Calculated properties

With SOGGA, we obtain for monoclinic Pd7Ni5(100) (space group No. 12) (film thickness 10.9 Å) a near-Fermi-level density of states (DOS, window half-width ≈ 0.2 eV) of 1.647 states/eV per atom, a spin polarization around the Fermi energy of -70.22 % and a max. atomic spin moment m_s of 0.887 μ_B. With hybrid DFT (HSE06), we obtain for a Cr atom occupying a Ti lattice site in B1 titanium monocarbide (6.25% Cr doping) a near-Fermi-level density of states (DOS, window half-width ≈ 0.4 eV) of 0.218 states/eV per atom. With MACE-MPA-0 (machine-learned potential), we obtain for a Cd atom occupying a Mg lattice site in trigonal Mg2Y3Al (space group No. 164) (sublattice concentration 1/12) an energy of substitution of -0.49 eV. With optB88-vdW, we obtain for orthorhombic Ba6Au3Sb2As (space group No. 71) an enthalpy of mixing ΔH_mix from the Fm-3m end members Ba2AuSb and Ba2AuAs of 0.807 meV/atom. Calculations on a neutral Li-on-Nb antisite defect in ferroelectric LN (space group No. 161) (40-atom cell, μ_i = μ_i(pure element)) with vdW-DF (remark: doubtful: it includes the strain energy of another functional's geometry) yield a formation energy E_f of 11.25 eV. Calculations on a neutral Nb monovacancy in tetragonal CoNbGe2 (space group No. 129) (32 atoms/cell) with DFT (r2SCAN) yield a near-Fermi-level density of states (DOS, window half-width ≈ 0.4 eV) of 0.588 states/eV per atom. Calculations on rhombohedral PbZnTe2 (space group No. 160) with rVV10 yield a V/N of 35.8 Å³ per atom. Calculations on the (101) surface of Ti4VGe3 (space group I4/mcm) (8.8 Å film) with DFT (PBEsol) yield a work function φ of 3.91 eV. Calculations on an As atom occupying a Sb lattice site (site 2 of 4) in rhombohedral ordered In0.6Al0.4P0.2Sb0.8 (space group No. 160) (sublattice concentration 1/16) with DFT (r2SCAN) yield a unit-cell parameter a of 4.423 angstrom, a c lattice constant of 54.04 angstrom, a doped-site bond distance d_avg, averaged over the 4 nearest neighbours of 2.654 angstrom and a volumetric strain based on volume per atom of -1.124 %. With hybrid DFT (HSE06), we obtain for Y5Ga3Ge (space group Cm) a formation energy of -0.75 eV atom⁻¹. Calculations on monoclinic Pt3NiAl2 (space group No. 12) with DFT (r2SCAN) yield a unit-cell parameter a of 3.900 angstrom, a b of 11.83 angstrom and a c lattice constant of 3.572 angstrom. With HISS, we obtain for a neutral Zr-on-Mg antisite defect in tetragonal MgZr3Ti2 (space group No. 123) (24 atoms/cell) a near-Fermi-level density of states (DOS, window half-width ≈ 0.4 eV) of 0.832 states/eV per atom. Calculations on neutral interstitial He in cubic MnTiF6 (manganese(II) hexafluorotitanate) (space group No. 225) (32 atoms/cell) with PBEsol+DMFT yield a long-time d-shell moment in the paramagnet (maximum over sites) of 4.898 μ_B and an instantaneous d-shell moment (maximum over sites) of 4.908 μ_B. Calculations on a film, in (001) orientation, of AuBi (≈12 Å thick, Au → Pd substitution at the outermost Au sites) with DFT (PBEsol) (remark: doubtful) yield a near-Fermi-level density of states (DOS, window half-width ≈ 0.2 eV) of 0.578 states/eV per atom. Calculations on a Ce atom occupying a Ta lattice site (site 1 of 2) in β-bismuth tantalate (sublattice concentration 1/4) with r²SCAN-L (remark: doubtful: it includes the strain energy of another functional's geometry) yield an energy of substitution of 1.54 eV. With BEEF-vdW, we obtain for an Al atom occupying a Zn lattice site in tetragonal SrLa3Zn2 (space group No. 123) (sublattice concentration 1/8) a near-Fermi-level density of states (DOS, window half-width ≈ 0.4 eV) of 1.229 states/eV per atom. With DFT (PBEsol), we obtain for tetragonal MoCo2Pt (space group No. 119) a total magnetic moment per atom of 0.39 μB/atom. With hybrid DFT (HSE06), we obtain for orthorhombic TaTi2Fe (space group No. 40) a formation energy of 0.33 eV atom⁻¹. Calculations on monoclinic In5GaAsPSb4 (space group No. 8) with AM05 (remark: doubtful: it includes the strain energy of another functional's geometry) yield a formation energy of -0.12 eV atom⁻¹. Calculations on a neutral Y-on-Sc antisite defect (site 2 of 2) in cubic YSc7N8 (space group No. 225) (32-atom cell, μ_i = μ_i(pure element)) with PET-OMat-S (machine-learned potential) yield a formation energy E_f of 1.08 eV. Calculations on Sn substituting for Al in AgZn2AlS4 (space group I-42m) (1 in 4) with DFT (r2SCAN) yield a calculated widest band gap in the vicinity of the Fermi level of 1.446 eV and a calculated electronic gap between occupied and empty levels of 0.000 eV. Calculations on Mn substituting for Hf (site 1 of 3) in HfTaC2 (space group P3m1) (1 in 9) with DFT (r2SCAN) (remark: doubtful: the run may have ended in a false, metastable or unconverged electronic or spin state) yield an energy of substitution of 4.57 eV. Calculations on cubic Cs2PoI6(111) (space group No. 225) (film thickness 20.3 Å) with LAK yield a VBM depth below vacuum of 6.08 eV. Calculations on tetragonal Cu8In(110) (space group No. 139) (film thickness 11.0 Å) with hybrid DFT (HSE06) yield a calculated E_gap of 0.00 eV.